Calculated properties

compound  symmetry  theory  remark  B/G  longitudinal speed of sound [km s⁻¹]  speed of sound (transverse waves) [km s⁻¹]  average speed of sound [km s⁻¹]  characteristic Debye temperature Θ [K]  lower limit of lattice thermal conductivity [W m⁻¹ K⁻¹]
Hg3FeO2F6  R-3m  r2SCAN+U+rVV10  metallic, and in good metals electrons carry most of the heat  3.57  3.70  1.67  1.89  235  0.69